Computed values

r2SCAN gives an additional Ag atom in organosilicate glass (SiCOH) with a 25% fraction of CH$_2$ bridging groups (defect charge 0, energetically preferred site of each cell, arithmetic mean over cells) (remark: not checked against measurements; the glass is a bond-switching model) a heat of solution relative to bulk Ag of 2.57 eV and a solution energy relative to an isolated Ag atom of -0.30 eV.
PBEsol on r²SCAN geometries gives In interstitial in a-CaMgSi$_2$O$_6$ (+1 charge state, Fermi level at the middle of the gap, averaged over supercells using the most stable site in each) (remark: not checked against measurements; a learned potential made the glass) a heat of solution relative to bulk In of 0.78 eV and a solution energy relative to an isolated In atom of -1.94 eV.
optB86b-vdW on r²SCAN geometries gives La substituting for Ir in IrAl in Pm-3m (remark: not checked against measurements; may not be converged with the cell's size) a heat of solution of lanthanum (references: bulk La and bulk Ir) of 5.76 eV.
optB86b-vdW on r²SCAN geometries predicts that interstitial Ta in ZrB2 in P6/mmm (remark: not checked against measurements; may not be converged with the cell's size) has a heat of solution of Ta from bulk tantalum of 13.03 eV.
r2SCAN predicts that Ir interstitial in a-Sc$_2$O$_3$ (+1 charge state, Fermi level at the middle of the gap, averaged over supercells using the most stable site in each) (remark: not checked against measurements; a learned potential made the glass) has a heat of solution relative to bulk Ir of 2.75 eV and a solution energy relative to an isolated Ir atom of -4.35 eV.
r2SCAN predicts that a Pd interstitial in Zr in P6$_3$/mmc (remark: not checked against measurements) has a heat of solution of Pd from bulk palladium of 0.79 eV.
r²SCAN+rVV10 on rescaled r²SCAN geometries predicts that B bound to the W vacancy in WN in Pm-3m (vacancy creation plus B insertion beside 3 N, B$_2$H$_6$ dissociating to supply B and give off H$_2$, removed W at the pure element's chemical potential) (remark: not checked against measurements) has a solution energy without ZPE correction of 3.10 eV and a dissolution energy with r2SCAN zero-point correction of 2.81 eV.
r²SCAN+rVV10 on r²SCAN geometries gives a single Rh impurity atom in amorphous BN with sp² bonding (+2 charge state, Fermi level at the middle of the gap, averaged over supercells using the most stable site in each) (remark: not checked against measurements; the glass is a bond-switching model; the glass settled further in some cells) a heat of solution relative to bulk Rh of 3.35 eV and a solution energy relative to an isolated Rh atom of -2.44 eV.